compound, space group, system, functional, result
Ti4NbCo, No. 123, -, PET-OMat-S (machine-learned potential), volume 16.0 Å³ per atom
ZrPtS3Te, P3m1, -, HSE, theoretical band gap 0.00 eV
YGaAl2N4, No. 25, +3.6% [010] uniaxial strain, MACE-MPA-0+D3(BJ) (machine-learned potential), volume 12.3 Å³ per atom
Sr2PtZn, No. 38, -, HSE, density of states within about 0.2 eV of the Fermi level 0.440 states/eV per atom; mean Fermi velocity 5.513 10⁵ m/s; shear modulus (Hill average) 17.83 GPa; Young's modulus (Hill average) 45.41 GPa; Poisson's ratio (Hill average) 0.273; longitudinal speed of sound in a polycrystal 3.045 km/s